Computed values

gaseous SeEtCl⁺, doublet, cation of: chloro(ethyl)selenium by ωB97X-D3(BJ) -> Se-C distance (center to ligand) 1.933 Å, Se-Cl distance 2.067 Å, C-Se-Cl angle 101 degrees
amorphous La2O3, over 5 cells of 105 atoms by r2SCAN+rVV10 (remark: a learned potential made the glass) -> density 6.20 g/cm³